First-principles data

1. Nb-Ni compound Nb$_7$Ni [Im$\bar{3}$m, cubic], on the lattice of V7Ni: r2SCAN meta-GGA calculated band gap 0.0 eV
2. Au$_5$PS$_4$Cl$_2$ [Cm, monoclinic]: r2SCAN+D4 calculated band gap 1.6 eV
3. Bi$_2$O$_2$ClBr, freestanding sheet, +2% biaxial strain in its plane: r2SCAN meta-GGA calculated band gap 2.8 eV
4. Ti$_2$S$_3$ (dititanium trisulfide) [R$\bar{3}$, rhombohedral], +3% uniaxial strain along [11-20], other dimensions held: HSE06 hybrid DFT calculated band gap 0.0 eV
5. Cs2KVBr6 [Fm-3m], no spin: r2SCAN meta-GGA calculated band gap 0.0 eV
6. Pt-Cu compound PtCu$_6$ [R$\bar{3}$, rhombohedral], on the lattice of NiCu6: optB88-vdW calculated band gap 0.0 eV
7. magnesium zinc oxide (MgZnO$_2$) [P3m1, trigonal], -1.5% uniaxial strain along [11-20]: DFT (PBEsol) calculated band gap 1.7 eV [measured: Mg0.5Zn0.5O (alloy): band gap 4.5 eV (film, metastable solid solution)]
8. Co-Pt-Al compound Co$_2$PtAl$_3$ [P4/mmm, tetragonal]: HSE06 hybrid DFT calculated band gap 0.0 eV
9. wurtzite magnesium selenide [P6$_3$mc, hexagonal]: HSE06@PBE calculated band gap 3.6 eV [measured: MgSe (zinc blende, F-43m): band gap 4.05 eV (300 K)]
10. CaMn2P2 [I4/mmm], spins alternating (110) planes: DFT (PBEsol) calculated band gap 0.0 eV
11. B1 neptunium monoantimonide: HSE06 hybrid DFT calculated band gap 0.0 eV
12. HfGeSi2O8 [P3], +0.8% biaxial strain in the (0001) plane: HSE06@PBE calculated band gap 6.4 eV
13. CoRuCuAl2 [P4mm]: SCAN+rVV10 calculated band gap 0.0 eV
14. cesium iridium fluoride (Cs$_2$IrF$_5$) [P4/mmm, tetragonal]: MS1 calculated band gap 0.6 eV
15. akimotoite (MgSiO3) [R-3], +1.5% biaxial strain in the (11-20) plane: TASK calculated band gap 8.6 eV [measured: unstrained MgSiO3 (enstatite, Pbca): band gap 8.8 eV (300 K, normal-incidence specular reflectance)]
16. orthorhombic CsPbBr3 [Pnma]: PBE0-1/3 calculated band gap 4.9 eV